First-principles data

1. gas-phase reaction CH3CH2OH + SiH(OSiH3)3 → H2 + Si(OSiH3)3(OCH2CH3), second reactant: a molecular model of a hydride; surface modeled: silica: ωB97M-V//ωB97X-D3(BJ) (remark: not checked against measurements) enthalpy change of the reaction at 298 K -114.4 kJ/mol, Gibbs free energy change for the reaction at 100 °C and 1 bar -95.5 kJ/mol, Gibbs free energy change for the reaction at 200 °C and 1 bar -89.9 kJ/mol, Gibbs free energy change for the reaction at 300 °C and 1 bar -84.4 kJ/mol, Gibbs free energy change for the reaction at 400 °C and 1 bar -79.1 kJ/mol
2. CoF(NH$_{2}$)⁺ + F dissociation pathway of isolated CoF$_{2}$(NH$_{2}$)⁺: ωB97M-V//ωB97X-D3(BJ) (remark: not checked against measurements; a ground state's spin is unsure) E$_{diss}$ at 0 K 2.48 eV
3. bixbyite In$_{2}$O$_{3}$, magnesium–vacancy complex (Mg$_\text{In}$–V$_\text{In}$), charge -1, spin 1/2, on the In site with 6 O at a mean 2.18 Å and the In site with 6 O at a mean 2.19 Å, about C1 symmetry, nucleus: In with 6 O at 2.11 to 2.47 Å, 2.47 Å from the atom with the most spin: r²SCAN on HSE06 geometries (remark: the isotropic part lacks core polarization) ¹¹⁵In isotropic hyperfine constant -43.3 MHz, ¹¹⁵In dipolar hyperfine coupling T (A∥ = A$_{iso}$ + 2T) -0.46 MHz
4. amorphous In-Ga-Zn-O (In:Ga:Zn = 2:1:3), Ga atom (bonded to 4 O; 3.44 Å from the defect) at an O vacancy (charge +2; the missing O was bonded to 1 In, 1 Ga and 2 Zn; nearest metals Zn at 2.1 Å, Zn at 2.2 Å, In at 2.4 Å, Ga at 2.5 Å and In at 3.0 Å): r2SCAN (remark: such values missed their lab check; a learned potential made the glass) nuclear quadrupole coupling constant C_Q of ⁷¹Ga 24.1 MHz, electric field gradient asymmetry parameter 0.54
5. gaseous SnCl2(OMe2), name: dichloro(dimethyl ether)tin: ωB97M-V without VV10//ωB97X-D3(BJ) magnitude of the dipole moment 4.99 D
6. gaseous SnH3Me, name: trihydrido(methyl)tin: CCSD(T)//ωB97X-D3(BJ) (remark: not checked against measurements) ionization energy without geometry relaxation 10.66 eV, IE_ad 9.56 eV
7. CHCCHCHC(ads) → CHCHC(ads) + CHC(ads) on ε-TaN(10$\bar{1}$1) (N termination): optB88-vdW//rev-vdW-DF2 (remark: the same calculation in rev-vdW-DF2 missed its lab check; the barrier may be far too high, as the path may not begin at the reactant's lowest pose) activation barrier relative to the adsorbed reactant 1.34 eV
8. non-crystalline InGaZnO$_{4}$ with 6.9 surface OH groups per square nanometer, reaction O-H* + MoO2Cl2 → O-MoOCl2(OH)*, 1.16 nm² cell: r²SCAN+rVV10 (remark: one patch of a glass that a learned potential made; the slab has a lower form) lower bound on ν$_{imag}$ of the transition state 611 cm^-1
9. gas-phase reaction Zn(NEtMe)2 → ZnH(NEtMe) + MeN=CHMe: transition-state theory on ωB97M(2)//PBE0-D3(BJ) (remark: not checked against measurements) log10 k$_{uni}$ (s⁻¹) in the high-pressure limit at 200 °C -6.2, log10 k$_{uni}$ (s⁻¹) in the high-pressure limit at 300 °C -2.7, log10 k$_{uni}$ (s⁻¹) in the high-pressure limit at 400 °C -0.3
10. hexagonal CdS, interstitial nitrogen atom (N$_\text{i}$): DD-RSH-CAM (remark: a lower state may be missing; this method missed its lab check) max. stable charge state q 2 e, lower end of the stable charge-state range -1 e
11. O on Sn's site in free-standing monolayer SnO: HSE06 (remark: the same atoms are lower as another defect; depends on the cell's size; not checked against measurements) neutral formation energy from O$_{2}$ gas and α-Sn 3.37 eV, formation energy at q = 0 under tin-rich conditions 5.72 eV, formation energy at q = 0 under oxygen-rich conditions 1.02 eV
12. ($\bar{1}$11)-oriented monoclinic HfO$_{2}$ after surface hydroxylation (2.3 × 10¹⁴ terminal and 2.3 × 10¹⁴ bridging OH groups/cm²), O atom (in C6H18HfN3O3; bonded to C, O and Hf) of the adsorbed product of the step O-Hf(NMe2)3* + O3 → O-Hf(NMe2)2(NMeCH2-OOOH)* (earlier: Hf(NMe2)4 binds at O-H and loses NMe2 as HNMe2), coverage 0.76 per nm²: r²SCAN ΔSCF on r²SCAN+rVV10 geometries (remark: its lab check passed, but had no case like this; the product may have lower forms) O 1s initial-state shift vs. the substrate line 2.80 eV
13. N at the Σ9 (221)[1$\bar{1}$0] symmetric tilt grain boundary in fcc Ir, 1.13 solute atoms per nm²: RPBE (remark: the same calculation in r2SCAN missed its lab check) ΔE$_{seg}$ of the lowest-energy segregation site vs. the most stable bulk Ir site (negative = favourable) -1.08 eV
14. diamond-cubic Ge in #227, hafnium on a lattice site (Hf$_\text{Ge}$), at the measured lattice, charge 0: r2SCAN (remark: such values missed their lab check; one k-point can split like atoms by about 0.3 eV) Ge 2p ΔBE (initial state, defective minus perfect crystal, 4-atom average at 2.6 Å from the defect center) -0.71 eV, Ge 2p ΔBE (initial state, defective minus perfect crystal, 6-atom average at 4.0 Å from the defect center) 0.02 eV, Ge 2p ΔBE (initial state, defective minus perfect crystal, 5-atom average at 4.1 Å from the defect center) 0.02 eV, Ge 2p ΔBE (initial state, defective minus perfect crystal, 2-atom average at 4.7 Å from the defect center) 0.02 eV
15. amorphous SiO2 with 4.1 OH per nm², reaction O-H* + MoCl5 → O-MoCl4* + HCl at a full inhibitor layer of butyltrihydroxysilane (bound by Si(nBu)(OH)3 + H* → SiC4H11O2* + H2O; 2.8 per nm²), less one molecule per cell,, 1.45 nm² cell: r²SCAN+rVV10 (remark: one patch of a glass that a learned potential made; the slab has a lower form) transition-state Bader charge of the reacting Mo atom 2.25 e, transition-state Bader charge of the reacting Cl atom -0.60 e
16. unsupported 2-cation-layer (111) slab cleaved from ferroelectric o-Hf$_{0.5}$Zr$_{0.5}$O$_{2}$ (Pca21), polar axis c, Hf and Zr in alternate planes, 1×2 cell, with 1 × (O²⁻ added on the positive face and O²⁻ taken off on the negative face) per 91 Å² cell: PBEsol on r²SCAN+rVV10 geometries (remark: not checked against measurements) E(parent bulk) − E(monoclinic P21/c bulk) 55.2 meV per cation